First-principles data

Al2Se2ClBr (space group Pmm2), neutral Li interstitial, under -1.2% of biaxial strain in the (001) plane (on the ordered crystal's own axes), 24-atom cell by PBE+D3(BJ) -> maximum host-atom displacement 0.085 angstrom